| compound | symmetry | functional | remark | directionally averaged hole effective mass (harmonic mean) [mₑ] |
|---|---|---|---|---|
| tetragonal Al2S2Te | I4_1md, #109 | HSE06 | - | 1.727 |
| tetragonal Pb3ZnSe4 | I-42m, #121 | PBEsol | - | 0.506 |
| monoclinic SrV2O6 (strontium metavanadate) | C2/m, #12 | AM05 | doubtful | 4.375 |
| Pb2TiF8 | C2/m | TASK | doubtful | 1.400 |